DFT results

We ran HSE on Ge on Ga's site with added H near the interface of amorphous SiO2 on amorphous InGaZnO4 (model 2) (4.1 Å into the amorphous InGaZnO4 from interface 1) (remark: one site in one model; not checked against measurements) and found that its passivation reaction energy (negative if exothermic) exchanging atoms with H2 molecules (Fermi level at mid-gap of amorphous InGaZnO4) is -1.62 eV.
We ran HSE06 ΔSCF on r2SCAN geometries on a defect pair of As on the Si site and Mg on the Si site in α-quartz SiO2 (space group P3_221, no. 154) (charge -1, atom: O with 1 As at 1.62 Å and 1 Mg at 1.99 Å, 1.6 Å from the defect) (remark: such values missed their lab check) and found that its core-level O 1s binding-energy shift (relative to the perfect crystal) is -1.33 eV.
When an O atom (bonded to 3 Ga at 1.84 to 1.96 Å) (the higher in coupling of 2 such) in amorphous InGaO_x (In/Ga = 1/2) (no defects, quench #2) is calculated with r²SCAN (remark: such values missed their lab check; a learned potential made the glass), the quadrupole coupling C_Q of ¹⁷O is 6.40 MHz and the field-gradient asymmetry η is 0.45.
We ran HSE06 (partly with r2SCAN force constants) + T-matrix and Boltzmann transport on Ge on Zn's site in wurtzite ZnO (space group P63mc) (charge +2, no free-carrier scattering, 1e20 defects/cm³, averaged over directions) (remark: the same calculation in r2SCAN missed its lab check on dopants that give free carriers; the defect's scattering is probably a little low) and found that its lattice thermal conductivity at 300 K (free paths limited by boundaries to 20 nm) is 9.22 W/(m K), its lattice thermal conductivity at 300 K (free paths limited by boundaries to 100 nm) is 17.5 W/(m K) and its lattice thermal conductivity at 300 K (free paths limited by boundaries to 1000 nm) is 29.6 W/(m K).